| Compound | Symmetry | System | Theory | Remark | Result |
|---|---|---|---|---|---|
| β-Ga2O3 | C2/m | Sn on Ga's site next to a vacancy of Ga, in its lowest form at each charge | DFT-r2SCAN | not checked against measurements | lowest of the three principal elastic dipole components, charge -2, Fermi level pinned to the VBM (positive = lattice dilation) -1.0 eV; intermediate principal double-force moment of the defect (elastic dipole, positive = expansive), charge -2, Fermi level at the top of the valence band 8.0 eV; P1 in the -2 charge state for EF = Ev (elastic dipole principal values ordered P1 ≥ P2 ≥ P3, positive for dilatation of the crystal) 17.5 eV |
| gas-phase reaction AsMe2(NHtBu) → AsMe2 + NHtBu | - | - | ωB97M-V//PBE0-D3(BJ) | not checked against measurements | bond strength as the dissociation enthalpy at T = 298 K 264.9 kJ/mol; reaction Gibbs energy, ΔrG, at T = 298 K and p = 1 bar 208 kJ/mol; reaction Gibbs energy, ΔrG, at T = 500 K and p = 1 bar 168 kJ/mol; reaction Gibbs energy, ΔrG, at T = 700 K and p = 1 bar 128 kJ/mol |
| CH3C adlayer on Al-terminated Al3Ta(110) | - | simulation cell of 1.4 nm² in the surface plane | optB88-vdW//rev-vdW-DF2 | not checked against measurements; the surface itself rearranges | ΔEf per adsorbate at 7.2 nm^-2 vs. CH4(g) and H2(g), mean 2.27 eV; ΔEf per adsorbate at 12.9 nm^-2 vs. CH4(g) and H2(g), mean 3.20 eV |
| TiBr on Si-precovered (8.8 nm⁻²), Si-terminated C54-TiSi2(111) | - | simulation cell of 1.36 nm² in the surface plane | rev-vdW-DF2 | - | net adsorbate charge (Bader partitioning of the electron density) 0.76 e; adsorption-induced work function change 0.24 eV; wavenumber of the stiffest harmonic adsorbate mode 333 cm⁻¹ |